Q: What does r2SCAN+rVV10 on r2SCAN geometries give for brittle cleavage parallel to the (100) crystallographic plane of BN [No. 216] (cleaved between atomic layers 0.90 Å apart, one surface B-terminated and the other N-terminated) (remark: not checked against measurements)?
A: The peak cohesive stress in unrelaxed cleavage, approximated by the stress at r2SCAN's peak-stress opening is 188.6 GPa.

Q: What does r2SCAN+rVV10 give for the reaction Al-O + H2 → Al-H + H-O of one molecule with one Al-O bond in a-LaAlO3 (at one 1.76 Å bond picked for a low transition state, with the attacked Al bonded to 4 O, and the leaving O to 1 Al and 3 La at angles of 84°, 123° and 131° to the bond, at the transition state) (remark: a learned potential made the glass; other bonds change too; the attacked bond doesn't fully break; a higher saddle may lie on the way)?
A: The imaginary normal-mode frequency with the remainder of the glass matrix immobilized is 306 cm^-1, the Al–O distance for the scissile bond (attacked to departing atom) is 1.81 Å, the Al···H separation of the attacked centre and the guest molecule's attacking atom is 2.28 Å, the interatomic distance between the reacting molecule's attacking H and the migrating H is 1.10 Å and the distance between the leaving-group oxygen and the transferring hydrogen is 1.16 Å.

Task: estimate the rev-vdW-DF2 result for the reaction Ru(C2H5)Cp(CO)2* + H* → Ru(C2H5)(CO)2* + CpH* on Ru(10-11) (remark: this method missed its lab check; the saddle is only one stage's, and another may be higher; DFT didn't follow the whole path).
Answer: ΔE‡ from the separately adsorbed reactants 0.90 eV

Task: estimate the r²SCAN result for an In atom (bonded to 5 O; 3.18 Å from the defect) at an O vacancy with one H 3.9 Å away (charge +1; as H on metal; the missing O was bonded to 1 In and 3 Zn; the metals nearest to the vacant site are Zn at 2.0 Å, Zn at 2.1 Å, Zn at 2.4 Å, In at 2.5 Å and In at 3.0 Å) in amorphous indium gallium zinc oxide with an atomic ratio of In:Ga:Zn = 3:1:1 (remark: such values missed their lab check, which had only other elements; a learned potential made the glass).
Answer: ¹¹⁵In NMR quadrupolar coupling parameter C_Q 258 MHz and EFG asymmetry parameter η 0.79

Q: What does ωB97M-V/SMD//B3LYP-D4 give for the aqueous cleavage of the Si-O bond of Si(OSiH3)2(O⁻)-OSiH3 (a cluster model of SiO2 in an alkali) by F⁻ (3 further explicit waters, etchant at 1 mol/L, associative path) (remark: this method missed its lab check; a structure keeps a stray imaginary mode; continuum solvation is poor at so high a charge)?
A: The electronic part (gas phase) of the Gibbs activation barrier at 25 °C is 190.0 kJ mol⁻¹, the implicit solvation contribution to the free energy barrier at 25 °C is -192.1 kJ mol⁻¹, the zero-point correction to the Gibbs free energy barrier at 25 °C is 10.7 kJ mol⁻¹, the thermal contribution to the activation enthalpy (excluding zero-point energy) at 25 °C is -6.2 kJ mol⁻¹ and the −TΔ‡S (25 °C) is 72.8 kJ mol⁻¹.

Q: What does DFT-LDA give for rock-salt CaO with 2 Be for Ca in 16 formula units (one quasi-random cell, stress-free, space group P-1, pseudocubic axes a ≤ b ≤ c) (remark: not checked against measurements)?
A: The lattice constant a is 4.670 Å, the length of lattice vector b is 4.676 Å, the c lattice parameter is 4.689 Å, the volume per formula unit is 25.58 Å3 and the maximum deviation of the cell angles from 90° is 1.9 deg.

Q: What does r²SCAN give for In on Al's site near the interface of Al2O3 on As-terminated In0.5Ga0.5As(001) (0.2 Å into the amorphous Al2O3 from interface 1, the upper As-terminated (001) face of In0.5Ga0.5As against Al2O3, at a site bonded to 1 As + 4 O) (remark: one site in one model; shallow levels aren't counted; includes a wider rearrangement of the stack)?
A: The defect charge q stable over the whole In0.5Ga0.5As bandgap is 0.00 e.

Q: What does RPBE//r2SCAN+rVV10 give for the removal of one surface atom as W(g) on initially unpassivated tungsten (110) surface with bromine adsorbed to an areal density of 4.7 atoms/nm² (0.85 nm² surface cell) (remark: not checked against measurements; an upper bound)?
A: The minimum removal energy over the sites sampled, any ligands coming from the surface is 8.75 eV.

Q: What does optB88-vdW//rev-vdW-DF2 give for the reaction MoH2Cp2* → MoH2(Cp)* + (Cp)* on Si-terminated tetragonal MoSi2(112) precovered with 4.8 CH3 per nm² (surface cell area 1.65 nm²) (remark: the same calculation in rev-vdW-DF2 missed its lab check on clean surfaces' barriers; the surface itself rearranges; the layer rearranges into a higher form than its reference, and a lower one may exist; DFT didn't follow the whole path; it binds differently on the clean surface; the clean surface's value is doubtful)?
A: The change in apparent activation energy relative to the clean surface, both measured from the gas phase is 2.27 eV.

Q: What does DD-RSH-CAM give for cerium substituting for beryllium in bromellite (BeO)?
A: The nearest-neighbour Ce–O distance, charge state -4 is 2.13 Å and the Ce dopant offset from the lattice site at q = -4 is 0.26 Å.

Task: estimate the r2SCAN+rVV10 on rev-vdW-DF2 geometries result for an ordered monolayer of the alcohol C8H18O (R-OH → RO* + H*, R = octyl, H* on a surface anion) on clean β-Ga2O3 (010) surface (4.37 × 10¹⁴ molecules/cm², 3 per cell) (remark: not checked against measurements; the uncoated surface has a lower, rebuilt form).
Answer: energy change per molecule on reaction of the gas with the uncoated surface (negative if energy is released) -2.57 eV

Q: What does B3LYP-D4/C-PCM give for the first intermediate in the aqueous cleavage of the Si-Si bond of Si(NH2)3-SiH3 (a cluster model of silicon-rich nitride) by water (3 further explicit waters, in pure water, associative path; at this point: adduct)?
A: The Si–Si_LG distance (LG: leaving group) is 2.359 Å, the d(Si–O) of the new bond is 1.762 Å and the ∠(new bond, bond to LG) is 95 deg.

Task: estimate the ωB97M-V//ωB97X-D3(BJ) result for the pre-reaction complex of the gas-phase insertion MoO2Cl2 + GeH2 → MoO2(GeH2Cl)Cl (in the singlet electronic state) (remark: not checked against measurements).
Answer: H_rel (298 K, separated reactants as zero) -80.2 kJ mol⁻¹

Task: estimate the r2SCAN ΔSCF result for an O atom (of a hydroxyl; neighbours Zn at 1.94 Å (which has 4 O), Zn at 2.11 Å (4 O); H at 0.974 Å; 0.97 Å from the defect) at interstitial H (charge -1; as a hydroxyl; nearest metals Zn at 2.4 Å, Ga at 2.6 Å, Zn at 2.6 Å, Ga at 2.6 Å and Zn at 3.0 Å) in amorphous Ga-Zn oxide (Ga:Zn = 1:2) (remark: a learned potential made the glass; metals trap two of the electrons, and in HSE06 such forms are almost never as stable as charge +1; without the cell's charged background, about 0.2 eV higher per unit of positive charge).
Answer: EB(O 1s) − ⟨EB(O 1s, defect-free film)⟩ 0.07 eV

Task: estimate the RPBE//rev-vdW-DF2 result for the reaction Pt(CH3)2(CO)2* → Pt(CH3)2(CO)* + CO* on Si-terminated PtSi(011) (axes b < a < c) precovered with 17.7 Pt per nm² (surface cell area 1.58 nm²) (remark: the clean surface's value is doubtful).
Answer: change in apparent activation energy relative to the clean surface, both measured from the gas phase -1.11 eV

Task: estimate the rev-vdW-DF2 on r2SCAN+rVV10 geometries result for the reaction Si-O + H2S → Si-SH + H-O of one molecule with one Si-O bond in a-HfSiO4 (attack on Si bonded to 4 O, cleaving one typical 1.62 Å bond to O that bridges 2 Si at 138°) (remark: barely checked against measurements; a learned potential made the glass; probably about 0.2 eV too low, to judge by coupled cluster on molecules; the search is unsure in glasses with a metal).
Answer: TS energy (relative to the isolated molecule and bare glass) 2.45 eV and ETS − E(lowest state of the molecule beside the bond) 2.33 eV

Task: estimate the r²SCAN result for the zirconium-nitrogen pair (Zr_{Sc}–N_{O}) in cubic Sc2O3 (charge -2, C1 symmetry, local vibrational mode: the only one) (remark: its lab check passed, but had no case like this; may lie within the host's longitudinal optical band).
Answer: wave number within the harmonic approximation 723 cm^-1, harmonic frequency ω with nitrogen-15 substituted for the defect's nitrogen-14 atom 718 cm^-1 and harmonic vibrational wavenumber after ¹⁶O → ¹⁸O isotopic substitution of one O atom near the defect 720 cm^-1

Q: What does DD-r2SCAN give for aluminum substituting for silicon in zinc-blende SiC (total magnetic moment 1 μB for q = 0 and 0 μB for q = -1) (remark: such values missed their lab check)?
A: The vertical optical emission energy, conduction band to defect, charge 0 before capture is 1.95 eV and the vertical excitation energy from the VBM to the defect level, initial charge state 0 is 0.65 eV.

Q: What does r2SCAN+rVV10 give for an O vacancy near the interface of GeO2 on Ge(001) (5.1 Å into the amorphous GeO2 from interface 2, total charge 0, reaction: Ge-Ge + HF → Ge-F + H-Ge) (remark: one path at one site in one model; may include a change elsewhere in the stack; not checked against measurements)?
A: The forward energy barrier is 1.23 eV, the ETS − EFS is 2.02 eV and the energy change of the reaction (products minus reactants) is -0.79 eV.

Task: estimate the rev-vdW-DF2//r2SCAN+rVV10 result for the reaction Br(g) → Br(surface) on initially unpassivated silver (111) surface with bromine adsorbed to an areal density of 13.9 atoms/nm² (0.86 nm² surface cell) (remark: r2SCAN+rVV10 missed its lab check; a rebuilt layer, which a real surface needn't reach).
Answer: average ΔE of reaction over the coverage range from zero to the present coverage -2.33 eV

Q: What does HSE06 ΔSCF on r2SCAN+rVV10 geometries give for a surface O atom (bonded to O and 3 Ti; 2.0 Å below the adsorbate-free surface's top heavy atom) beside reacted XeF2 (split into Xe (with no bond to the surface) and 2 × F (on Ti)) on hydroxylated anatase TiO2(001), with 4.7 terminal OH per nm² (coverage 0.78 per nm²) (remark: its lab check passed, but had no case like this; the real surface's full reconstruction is left out; other products may be lower)?
A: The O 1s binding energy (referenced to the vacuum level of the adsorbate-free surface, calibrated to one measured line) is 538.35 eV and the ΔEB(O 1s) relative to the substrate line is 2.59 eV.

Task: estimate the r2SCAN+rVV10 result for the band of the Mo-H stretch of MoH bonded to two N and O (one mode per cell) at the reacting site after the step O-Mo(NMe2)3* → O-MoH(NMe2)2* + MeN=CH2 (earlier: Mo(NMe2)4 binds at O-H and loses NMe2 as HNMe2) on α-cristobalite SiO2(101) with 4.9 single silanols per nm² (1.6 nm² cell) (remark: such values missed their lab check in r2SCAN+rVV10; the product may have lower forms).
Answer: wave number (harmonic) 1810 cm^-1, anharmonic frequency (Morse estimate) 1755 cm^-1 and harmonic wavenumber after deuteration (H → D) 1290 cm^-1

Task: estimate the ωB97M-V//ωB97X-D3(BJ) result for the gas-phase protolysis Mo(CH2CHCH2)Cp(CO)2 + (CH3)3CNH2 → Mo((CH3)3CNH)Cp(CO)2 + CH3CHCH2 (remark: this method missed its lab check on activation energies).
Answer: enthalpy of activation at 298 K (singlet pathway, from separated reactants) 131.1 kJ mol⁻¹

Task: estimate the LC-ωPBE-D3(BJ)/SMD//B3LYP-D4 result for F⁻-induced scission of the Si-Cl bond of the halogen-etched Si model cluster Si(SiH3)3-Cl in water (explicit solvation by 2 further H2O, 1 mol dm⁻³ etchant, by an associative mechanism) (remark: this method missed its lab check; no saddle was found, so a constrained structure stands in for it).
Answer: Gibbs free energy of TS2 (Si–Cl bond cleavage) relative to the separated reactants at 25 °C -24.6 kJ mol⁻¹